Task: estimate the DFT (PBEsol) result for SrMg2P2(11-20) in P-3m1 (film thickness 12.8 Å).
Answer: E_vac − E_VBM 4.32 eV

Task: estimate the MS-B86bl result for the (110) surface of SrScCuSSe2 in Cmcm (11.2 Å film).
Answer: E_vac − E_VBM 4.55 eV